Calculated properties

* BiSbSe3, sheet: DFT-HSE06 ionization energy 6.01 eV